HSE06 with spin–orbit coupling run on Ag2Mo3Te3O16 [C2, #5], electron carriers finished: thermopower at 900 K for a doping level of 1e+18 cm⁻³ = -731 μV K⁻¹, thermopower at 900 K for a doping level of 1e+19 cm⁻³ = -532 μV K⁻¹, thermopower at 900 K for a doping level of 1e+20 cm⁻³ = -335 μV K⁻¹, thermopower at 900 K for a doping level of 1e+21 cm⁻³ = -143 μV K⁻¹
HSE06 with spin–orbit coupling run on Zn3InGaO6 [R3m, #160], electron carriers finished: thermopower at 900 K for a doping level of 1e+18 cm⁻³ = -462 μV K⁻¹, thermopower at 900 K for a doping level of 1e+19 cm⁻³ = -267 μV K⁻¹, thermopower at 900 K for a doping level of 1e+20 cm⁻³ = -103 μV K⁻¹
r2SCAN with spin–orbit coupling run on BaLa2O4 [Fd-3m], electrons finished: thermopower at 900 K for a doping level of 1e+18 cm⁻³ = -594 μV K⁻¹, thermopower at 900 K for a doping level of 1e+19 cm⁻³ = -398 μV K⁻¹, thermopower at 900 K for a doping level of 1e+20 cm⁻³ = -222 μV K⁻¹, thermopower at 900 K for a doping level of 1e+21 cm⁻³ = -117 μV K⁻¹
HSE06 with spin–orbit coupling run on TaVO5 [Pnma], electrons finished: thermopower at 900 K for a doping level of 1e+18 cm⁻³ = -631 μV K⁻¹, thermopower at 900 K for a doping level of 1e+19 cm⁻³ = -434 μV K⁻¹, thermopower at 900 K for a doping level of 1e+20 cm⁻³ = -245 μV K⁻¹, thermopower at 900 K for a doping level of 1e+21 cm⁻³ = -96 μV K⁻¹
r2SCAN with spin–orbit coupling run on α-Bi2O3 [P21/c, #14], electron carriers finished: thermopower at 900 K for a doping level of 1e+18 cm⁻³ = -711 μV K⁻¹, thermopower at 900 K for a doping level of 1e+19 cm⁻³ = -513 μV K⁻¹, thermopower at 900 K for a doping level of 1e+20 cm⁻³ = -318 μV K⁻¹, thermopower at 900 K for a doping level of 1e+21 cm⁻³ = -135 μV K⁻¹
r2SCAN with spin–orbit coupling run on In5SnSb3Te [P1], electrons (remark: The undoped crystal's own electrons and holes change the coefficient by 10 μV/K or more up to 10¹⁸ per cm³ at 600 K and up to 10¹⁹ at 900 K, and the second set's often at heavier doping and lower temperature too. Those values hang on the gap, and on giving electrons and holes the same relaxation time. r2SCAN usually makes a gap too narrow. HSE06 gives these bands a gap of 0.12 eV) finished: thermopower at 900 K for a doping level of 1e+18 cm⁻³ = -83 μV K⁻¹, thermopower at 900 K for a doping level of 1e+19 cm⁻³ = -129 μV K⁻¹
r2SCAN with spin–orbit coupling run on CsK2PdF5 [P4/mbm, #127], hole transport (remark: The holes are so heavy that they may hop rather than move in bands, which the calculation assumes) finished: thermopower at 900 K for a doping level of 1e+18 cm⁻³ = 898 μV K⁻¹, thermopower at 900 K for a doping level of 1e+19 cm⁻³ = 702 μV K⁻¹, thermopower at 900 K for a doping level of 1e+20 cm⁻³ = 503 μV K⁻¹, thermopower at 900 K for a doping level of 1e+21 cm⁻³ = 304 μV K⁻¹
HSE06 with spin–orbit coupling run on CuAu-ordered CuInS2, electron carriers finished: thermopower at 900 K for a doping level of 1e+18 cm⁻³ = -402 μV K⁻¹, thermopower at 900 K for a doping level of 1e+19 cm⁻³ = -215 μV K⁻¹, thermopower at 900 K for a doping level of 1e+20 cm⁻³ = -80 μV K⁻¹